DFT results

We ran r²SCAN+rVV10 on the band of the antisymmetric C-H stretch of CH2 bonded to two C (one mode per cell) at the reacting site before the step O-H* + O-Ru(EtCp)* → (O)2Ru* + EtCpH (earlier: Ru(EtCp)(dmpd) binds at O-H and loses dmpd as Hdmpd; dmpd = 2,4-dimethylpentadienyl) on amorphous SiO2 with 4.1 OH/nm² (1.5 nm² per periodic cell) (remark: such values missed their lab check in r2SCAN+rVV10; one small patch, and a learned potential made the glass) and found that its harmonic vibrational wavenumber ν̃ is 3049 1/cm, its ν_anh (Morse estimate) is 2919 1/cm and its harmonic frequency with H replaced by D is 2256 1/cm.